| formula | case | theory | d_min(Ga–C) [Å] | Ga-C bond length (max) [Å] | bond length between adsorbate Ga and surface N [Å] | height relative to the topmost heavy atom of the surface before adsorption [Å] |
|---|---|---|---|---|---|---|
| Si(100)-(2×1), with one NH2 and one H on each dimer, and every NH2 on the same side of the row | Ga atom (bonded to 3 C, and to N of the surface) of intact adsorbed GaMe3, coverage 0.85 per nm² | r2SCAN+rVV10 | 1.98 | 1.99 | 2.15 | 1.7 |